DFT results

CoB (Pnma); HSE06; HSE06 bulk modulus 344 GPa; G_HSE06 178 GPa; E (HSE06) 455 GPa
Hf2O16Ta2ZnZr3 (P1, #1); HSE06; HSE06 bulk modulus 209 GPa; G_HSE06 107 GPa; E (HSE06) 275 GPa
DyMg6Yb (P4/mmm, #123); HSE06; HSE06 bulk modulus 36 GPa; G_HSE06 24 GPa; E (HSE06) 59 GPa
AgSbTe3 (R3m); HSE06+D3; HSE06 bulk modulus 65 GPa; G_HSE06 13 GPa; E (HSE06) 37 GPa